According to LAK on r2SCAN geometries, an O atom (bonded to 1 In, 1 Ga and 1 Zn; 3.03 Å from the defect) at interstitial H (charge -1; as H on metal; nearest metals Ga at 1.6 Å, Zn at 2.0 Å, Ga at 2.7 Å, Ga at 2.8 Å and Zn at 3.0 Å) in non-crystalline InGaZnO4 formed by cooling at 3 kelvin per picosecond (remark: such values missed their lab check; a learned potential made the glass; usually not the lowest form at this charge) has a NQCC C_Q for ¹⁷O of 4.05 MHz. At the r2SCAN with semicore states level, an O atom (bonded to 2 In and 1 Zn at 1.89 to 2.05 Å) (the higher in coupling of 2 such) in In-Ga-Zn oxide (amorphous, 4:2:3 metal atomic ratio) (defect-free, quenched sample 3) (remark: such values missed their lab check; a learned potential made the glass) shows a NQCC C_Q for ¹⁷O of 5.63 MHz. At the r²SCAN level, an O atom (bonded to 2 In and 1 Ga; 2.68 Å from the defect) at an O vacancy holding one H (charge -1; as H on metal; the missing O was bonded to 1 In and 2 Ga; nearest metals Zn at 1.7 Å, In at 1.8 Å, In at 2.3 Å, In at 2.4 Å and Ga at 3.5 Å) in In-Ga-Zn oxide (amorphous, 4:1:1 metal atomic ratio) (remark: such values missed their lab check; a learned potential made the glass; metals trap two of the electrons, and in HSE06 such forms are almost never as stable as charge +1) shows a NQCC C_Q for ¹⁷O of 5.36 MHz and a η_Q of 0.65. At the r²SCAN level, an O atom (of a hydroxyl; neighbours Ga at 1.90 Å (which has 4 O), Ga at 1.96 Å (4 O); H at 0.995 Å; 0.99 Å from the defect) at an O vacancy holding two H (charge +2; as one H on metal and a hydroxyl; the missing O was bonded to 2 In and 1 Ga; nearest metals Ga at 1.9 Å, In at 2.1 Å, In at 2.2 Å, Ga at 3.2 Å and Ga at 3.2 Å) in In-Ga-Zn oxide (amorphous, 1:3:2 metal atomic ratio) (remark: such values missed their lab check; a learned potential made the glass) shows a NQCC C_Q for ¹⁷O of 6.34 MHz and a η_Q of 0.38. According to r²SCAN, an O atom (bonded to 4 In at 2.14 to 2.55 Å) in In-Ga-Zn oxide (amorphous, 2:1:1 metal atomic ratio) (defect-free, quenched sample 4) (remark: such values missed their lab check; a learned potential made the glass) has a NQCC C_Q for ¹⁷O of 2.76 MHz and a η_Q of 0.72. At the LAK on r2SCAN geometries level, an O atom (bonded to 1 Ga and 3 Zn; 2.93 Å from the defect) at interstitial H (charge -1; as a hydroxyl; nearest metals Zn at 2.5 Å, Zn at 2.6 Å, In at 2.7 Å, In at 2.9 Å and Zn at 2.9 Å) in In-Ga-Zn oxide (amorphous, 2:1:3 metal atomic ratio) (remark: such values missed their lab check; a learned potential made the glass; it may ionize in a larger cell; metals trap two of the electrons, and in HSE06 such forms are almost never as stable as charge +1; the sign means little, as η is near 1) shows a NQCC C_Q for ¹⁷O of 4.52 MHz. According to LAK on r2SCAN geometries, an O atom (neighbours In at 2.09 Å (which has 5 O), In at 2.12 Å (4 O), In at 2.23 Å (6 O), In at 2.47 Å (7 O); 2.52 Å from the defect) at an O vacancy (charge 0; the missing O was bonded to 3 In; nearest metals In at 1.8 Å, In at 1.9 Å, In at 2.5 Å, In at 3.2 Å and Zn at 3.5 Å) in In-Ga-Zn oxide (amorphous, 2:1:2 metal atomic ratio) (remark: such values missed their lab check; a learned potential made the glass) has a NQCC C_Q for ¹⁷O of 2.25 MHz and a η_Q of 0.04. At the HSE06 on r2SCAN geometries level, an O atom (neighbours In at 2.05 Å (which has 5 O), In at 2.17 Å (5 O), In at 2.18 Å (6 O), In at 2.26 Å (6 O); 3.9 Å from the defect) at interstitial H (charge -1; as H on metal; nearest metals In at 1.8 Å, In at 1.9 Å, Ga at 3.1 Å, Ga at 3.3 Å and In at 3.3 Å) in In-Ga-Zn oxide (amorphous, 10:1:1 metal atomic ratio) (remark: such values missed their lab check; a learned potential made the glass; usually not the lowest form at this charge; includes a lasting rearrangement of the glass; the sign means little, as η is near 1) shows a NQCC C_Q for ¹⁷O of -2.02 MHz and a η_Q of 0.71. According to LAK on r2SCAN geometries, an O atom (bonded to 3 In and 1 Ga; 2.74 Å from the defect) at an O vacancy holding one H (charge +1; as H on metal; the missing O was bonded to 3 In and 1 Ga; nearest metals Ga at 1.9 Å, In at 2.2 Å, In at 2.5 Å, In at 2.8 Å and In at 3.2 Å) in a-InGaO (In:Ga = 1:1) (remark: such values missed their lab check; a learned potential made the glass) has a NQCC C_Q for ¹⁷O of -1.31 MHz. At the LAK on r2SCAN geometries level, an O atom (bonded to 2 In and 1 Zn at 2.06 to 2.13 Å) in In-Ga-Zn oxide (amorphous, 2:2:1 metal atomic ratio) (defect-free, quenched sample 3) (remark: such values missed their lab check; a learned potential made the glass) shows a NQCC C_Q for ¹⁷O of 5.68 MHz. According to LAK on r2SCAN geometries, an O atom (bonded to 3 In and 1 Zn; 3.23 Å from the defect) at an O vacancy (charge 0; the missing O was bonded to 2 In and 1 Zn; nearest metals In at 1.4 Å, In at 2.1 Å, Zn at 2.2 Å, In at 3.2 Å and Zn at 3.3 Å) in In-Ga-Zn oxide (amorphous, 5:1:3 metal atomic ratio) (remark: such values missed their lab check; a learned potential made the glass) has a NQCC C_Q for ¹⁷O of -2.01 MHz. According to LAK on r2SCAN geometries, an O atom (bonded to 3 In and 1 Ga; 2.75 Å from the defect) at an O vacancy (charge 0; the missing O was bonded to 3 In; nearest metals In at 1.8 Å, In at 1.8 Å, In at 2.1 Å, Ga at 3.6 Å and Zn at 3.7 Å) in In-Ga-Zn oxide (amorphous, 3:1:2 metal atomic ratio) (remark: such values missed their lab check; a learned potential made the glass) has a NQCC C_Q for ¹⁷O of -2.69 MHz. According to LAK on r2SCAN geometries, an O atom (bonded to 3 Ga; 2.82 Å from the defect) at an O vacancy (charge +2; the missing O was bonded to 3 Ga; nearest metals Ga at 2.3 Å, Ga at 2.4 Å, Ga at 2.7 Å, Ga at 3.0 Å and Ga at 3.3 Å) in Ga2O3 in the amorphous state (remark: such values missed their lab check; a learned potential made the glass) has a NQCC C_Q for ¹⁷O of 5.01 MHz. According to LAK on r2SCAN geometries, an O atom (bonded to 2 In and 2 Zn; 3.15 Å from the defect) at an O vacancy (charge +2; the missing O was bonded to 3 In and 1 Zn; nearest metals Zn at 2.1 Å, In at 2.4 Å, In at 2.6 Å, In at 2.7 Å and Zn at 2.8 Å) in a-InZnO (In:Zn = 1:1) (remark: such values missed their lab check; a learned potential made the glass) has a NQCC C_Q for ¹⁷O of -1.77 MHz. At the r²SCAN level, an O atom (bonded to 2 Ga and 2 Zn; 2.94 Å from the defect) at an O vacancy (charge +2; the missing O was bonded to 1 Ga and 3 Zn; nearest metals Zn at 2.2 Å, Zn at 2.4 Å, Ga at 2.4 Å, Zn at 2.6 Å and Ga at 3.1 Å) in In-Ga-Zn oxide (amorphous, 1:1:4 metal atomic ratio) (remark: such values missed their lab check; a learned potential made the glass) shows a NQCC C_Q for ¹⁷O of 3.36 MHz and a η_Q of 0.42. At the LAK on r2SCAN geometries level, an O atom (bonded to 4 Zn; to 5 Zn without the defect; 3.43 Å from the defect) at interstitial H (charge +1; as a hydroxyl; nearest metals Zn at 2.4 Å, Zn at 2.4 Å, Zn at 2.6 Å, Zn at 2.7 Å and Zn at 2.7 Å) in a-InZnO (In:Zn = 1:5) (remark: such values missed their lab check; a learned potential made the glass) shows a NQCC C_Q for ¹⁷O of 1.68 MHz. According to r²SCAN, an O atom (bonded to 1 Ga and 2 Zn; 2.80 Å from the defect) at an O vacancy holding two H (charge 0; as two H on metals; the missing O was bonded to 1 Ga and 3 Zn; nearest metals Ga at 1.9 Å, Zn at 2.0 Å, Zn at 2.0 Å, Zn at 2.3 Å and Ga at 3.4 Å) in In-Ga-Zn oxide (amorphous, 1:3:6 metal atomic ratio) (remark: such values missed their lab check; a learned potential made the glass; the sign means little, as η is near 1) has a NQCC C_Q for ¹⁷O of 4.25 MHz and a η_Q of 0.90.